Simulation summary

CaCeGe2 in Cmcm by r²SCAN+rVV10 => heat of formation -0.80 eV atom⁻¹
AlTiN2 in P4/mmm, neutral vacancy on the Al sublattice (V_Al) by r²SCAN => ΔM_tot per vacancy 0.00 μ_B
Ag2GaAlS4(1 1 0) slab in I-4 by r²SCAN => surface formation energy 0.52 J/m^2
Na2FeAlSi4O12 in C2 by r²SCAN+U => maximum on-site magnetic moment 3.99 μ_B, volume magnetization μ0M 0.00 T, E(lowest non-FM order) − E(FM) -4 meV per magnetic atom
Ca48Ge7SiO64 in Fm-3m by r²SCAN => crystal density 3.49 g/cm³, formation energy ΔEcp relative to the most competing phases 81 meV/atom, cohesive energy of the solid 5.59 eV atom⁻¹
InIBr in C2 by evGW0 => theoretical electronic band gap 3.89 eV
Hf3Au4 in I4/mmm by r²SCAN => volume per atom 18.9 Å³ per atom
Hf3TiN2(1 0 1) slab in Pm by RPBE (remark: on the Ti side of (101), with the saddle 1.07 eV below the gas) => RPBE activation energy for N2 dissociation from the gas phase 0.00 eV
Cu2MoBr6 in R-3 by HSE => theoretical electronic band gap 0.30 eV
In7GaSb8 in F-43m by r²SCAN+rVV10 => bulk elastic modulus 47 GPa
Ba2CuO2Br in R-3m by r²SCAN => shear modulus 15 GPa, E-modulus 41 GPa
Ho2CuS(1 1 1) slab in Cmcm by r²SCAN => workfunction 3.03 eV